Computed values

non-crystalline HfO2 carrying 6.7 OH per nm² of surface, surface Hf atom (bonded to 6 O, and to F of the adsorbate; 1.4 Å below the adsorbate-free surface's top heavy atom) beside intact adsorbed hexafluoroacetylacetone (enol), coverage 0.84 per nm² / HSE06 ΔSCF on r2SCAN+rVV10 geometries (remark: its lab check passed, but had no case like this; one small patch, and a learned potential made the glass; at best metastable, as a reacted form is lower; a bond of the surface opens; less sure for a transition metal in a compound) / Hf 4f7/2 BE shift from the substrate signal 0.98 eV